Compound & Symmetry & Functional & Result \\
\hline
Fe2W2O9 & Cmc21 & r²SCAN+U & energy gain ΔE of the spin-spiral (SS) state vs. the lowest collinear state 11.0 meV per magnetic atom; canting angle from collinear alignment of the spin spiral's closest spins that rotate relative to each other 76 deg \\
Co$_4$CrSi$_4$Ti$_3$ & P$\bar{6}$2m & DFT (r2SCAN) & K$_0$ 177 GPa \\